Computed values

Calculations on InGeTe<sub>2</sub>(10-17) (R-3m) with r2SCAN+rVV10 yield a work function of 4.46 eV.
Calculations on the (100) surface of SrCu9Al4 (I4/mcm) with DFT (r2SCAN) yield a work function of 3.51 eV.
With r2SCAN+rVV10, we obtain for Ca<sub>3</sub>Sc<sub>8</sub>In<sub>3</sub>S<sub>16</sub>(0001) (R-3m) a work function of 3.62 eV.
Calculations on Ti<sub>4</sub>Ge<sub>2</sub>C<sub>3</sub>(01-18) (R-3m) with DFT (r2SCAN) yield a work function of 4.12 eV.